Calculated properties

Au3Cu(111) surface (Pm-3m, #221), 9.2 Å thin film / PBE+D3 (remark: doubtful: the k-mesh, or the interpolation on it, may be too coarse) / vacuum work function: 4.99 eV
MgW(100) surface (Cmmm, #65), 11.8 Å thin film / PBEsol / vacuum work function: 3.67 eV